According to r²SCAN on r²SCAN+rVV10 geometries, intact adsorbed Pt(MeCp)Me3 on (2×2)-O/Ru(0001) (0.25 ML, hcp hollow) (adsorption density 0.99 nm⁻²) (remark: partly dissociated, with a bond stretched by over 18%) has a work function after adsorption of 4.06 eV. At the r²SCAN+rVV10 level, the reaction Et2S → C4H9S* + H* (by C-H scission; Et2S = diethyl sulfide) on Cu(111) (clean surface) (surface cell area 0.88 nm²) (remark: this method missed its lab check on barriers) shows a ΔE‡ (from the adsorbed state) of 1.38 eV and an ETS relative to the separated reactants of 0.12 eV. According to HSE06-D3(BJ)//r²SCAN+rVV10, the reaction HfCp2Me2 → Hf(C5H5)2Me* + Me* (with one of the surface's OH pulled off it and onto the Hf in the product's settled form, so that the unit has no bond to the surface; HfCp2Me2 = bis(cyclopentadienyl)dimethylhafnium) on Cu2O(100) with 5.6 bridging OH per nm² (a model of copper's native oxide) (1.43 nm² cell) (remark: not checked against measurements; a product has no bond to the surface, and might desorb) has a reaction energy before product desorption, relative to the separated reactants, with the surface annealed of -1.91 eV. According to r²SCAN+rVV10, HCl-adsorbed hydroxylated β-Ga2O3(010) (0.7 HCl/nm² on a surface with 5.8 terminal and 5.8 bridging OH/nm²) (1.37 nm² supercell) has a mean QTAIM (Bader) atomic charge of added Cl bonded to 1 Ga of -0.65 e and a mean Cl-Ga bond length for added chlorine bonded to 1 Ga of 2.253 Å.